Computed values

SnPb3Ge4Si4 (P1) by LAK (remark: doubtful: it includes the strain energy of another functional's geometry) → energy of mixing from SnGeSi and PbGeSi in the C2/m structure 6.229 meV/atom
triclinic SnPbGe2Si2 (P-1, No. 2) by HSE06 → energy of mixing from SnGeSi and PbGeSi in the C2/m structure 4.689 meV/atom